Calculated properties

Pt on Si's site with added H near the interface of SiO2 on Si0.75Ge0.25(001) strained to Si, located in Si0.75Ge0.25, interface 1 at a distance of 3.4 Å by HSE (remark: one site in one model; one charge is only metastable; not checked against measurements) → defect transition level (+1/0) above EV of Si0.75Ge0.25 -0.01 eV, defect transition level (-1/-2) above EV of Si0.75Ge0.25 1.10 eV